First-principles data

B3LYP-D4/C-PCM with no outer waters run on Cd(SO4)(OH)(H2O)3⁻ (aq), distorted trigonal bipyramidal, singlet, ligand bound by 1 sulfuryl O; ligand, in any protonation state: sulfate finished: bond length from Cd to the ligand's sulfuryl O = 2.329 Å, bond length from Cd to hydroxide = 2.120 Å, shortest bond length from Cd to water = 2.325 Å, longest bond length from Cd to water = 2.418 Å